rhombohedral PbK3Rb3I8 in R-3m, rhombohedral by r²SCAN+rVV10 → calculated least direct gap 3.93 eV, calculated band gap with spin-orbit coupling 3.07 eV